First-principles data

clean (111) surface of rhodium, surface Rh atom (bonded to 9 Rh, and to C of the adsorbate; level with the adsorbate-free surface's top heavy atom; one of 3 alike) beside intact adsorbed CH3, coverage 1.01 per nm² by r2SCAN+rVV10 -> smallest bonded Rh–Rh distance 2.66 angstrom, maximum Rh–Rh bond length 2.72 angstrom, substrate–adsorbate bond distance d(Rh–C) 2.23 angstrom